Computed values

PBE+D3(BJ) gives the (010) surface of GaAl2N3 in Imm2 (14.1 Å film) a conduction band minimum below the vacuum level of 3.31 eV.
PET-OMAD-S (machine-learned potential) predicts that N3Ta2V in P3, no. 143 has a modulus of rigidity (Hill average) of 172.2 GPa, a VRH Young's modulus of 434.0 GPa, an elastic stiffness coefficient c11 of 494.8 GPa, an elastic stiffness coefficient c12 of 226.8 GPa, an elastic stiffness coefficient c13 of 158.9 GPa and an elastic stiffness coefficient c33 of 640.5 GPa.
PET-OMat-S (machine-learned potential) predicts that N2NbTa in P-6, no. 174 has an atomic volume of 11.7 Å³ per atom.
HSE06@PBE predicts that a thin (001)-oriented layer of MgS (about 10 Å thick, with Zn for the outermost Mg) has an ionization energy of 6.32 eV.
HSE06@PBE gives a neutral oxygen-site vacancy in α-quartz GeO2 in P3_121, no. 152 (27-atom cell) a calculated widest band gap in the vicinity of the Fermi level of 4.154 eV and a calculated energy gap between occupied and unoccupied states of 4.154 eV. Experimentally, undoped GeO2 (hexagonal, quartz type, P3121) has a band gap of 6.6 eV.
PET-OMat-S (machine-learned potential) gives the (100) surface of Cd5S3Te2 in I-4m2 (8.8 Å film) a surface energy of 0.24 J/m^2.
PET-OMat-S (machine-learned potential) gives a neutral Au vacancy (site 2 of 2) in Au2SnS3 in Cc (36-atom cell, from the pure elements) a defect formation enthalpy ΔHf of 0.92 eV.
DFT (PBEsol) predicts that silver on the magnesium site (site 2 of 2) in Mg4O5Zn in R-3m, no. 166 (1 in 16) has a total spin moment ms of the cell of 1 μ_B and a largest local spin magnetic moment μ_spin of 0.400 μ_B.
DFT-LDA gives ZrTa2Ga9 in C2/m a calculated VBM–CBM gap of 0.00 eV.
DFT-LDA predicts that a neutral boron interstitial defect in rock-salt CHf (32-atom cell) has a density of states N(E) averaged over approximately EF ± 0.4 eV of 0.189 states/eV per atom.
DFT (PBEsol) gives a CdO2Zn(0 1 0) slab in Cm, no. 8 (8.5 Å film) an ionization energy of 5.91 eV.
DFT (PBEsol) gives Al6SbPAs4 in Cm (remark: doubtful: it includes the strain energy of another functional's geometry) an energy relative to the composition-weighted average of Al3PAs2 and Al3SbAs2 in their Imm2 forms of 8.722 meV atom⁻¹.
DFT (PBEsol) gives a neutral molybdenum-site vacancy in C4MoTaV2 in C2/m, no. 12 (32-atom cell) an avg. 1NN radial relaxation around the defect (+ outward, − inward) of -0.015 angstrom and a max. displacement of host atoms of 0.109 angstrom.
DFT (PBEsol) gives the (100) surface of Si5C3Ge2 in C2 (11.4 Å film) an ionization energy of 4.58 eV.
DFT (PBEsol) predicts that a neutral Co-on-Nb antisite in TiNbCo4 in F-43m (24-atom cell) has an avg. 1NN radial relaxation around the defect (+ outward, − inward) of -0.053 angstrom and a max. displacement of host atoms of 0.213 angstrom.
r2SCAN meta-GGA gives a thin (001)-oriented layer of C3HfTa2 (about 10 Å thick ({110} on the underlying cubic axes)) a work function φ of 4.30 eV.